Q: What does PBEsol+SOC give for cesium tetrabromogallate (space group Pnma, orthorhombic)?
A: The average volume per atom is 37.7 Å³ per atom.

Q: What does HSE06 hybrid DFT give for CaMg2PBi (space group P3m1, trigonal)?
A: The average volume per atom is 25.6 Å³ per atom.

Task: estimate the r2SCAN meta-GGA result for Al8AsP3Sb4 (space group C2).
Answer: average volume per atom 24.9 Å³ per atom

Q: What does r2SCAN+SOC give for Mo5W4Nb (space group P4/mmm, tetragonal)?
A: The average volume per atom is 16.0 Å³ per atom.

Task: estimate the CHGNet 0.3.0 (machine-learned potential) result for Cu3CoPd4O8 (space group R-3m, rhombohedral).
Answer: average volume per atom 11.4 Å³ per atom

Task: estimate the r2SCAN meta-GGA result for Cr2AlC (space group R3m).
Answer: average volume per atom 10.9 Å³ per atom

Task: estimate the GGA-PBEsol result for LaCdMg3Sr3 (space group I4mm, tetragonal).
Answer: average volume per atom 32.8 Å³ per atom

Q: What does HSE06 hybrid DFT give for SnScLaSrO6 (space group R3, rhombohedral)?
A: The average volume per atom is 13.3 Å³ per atom.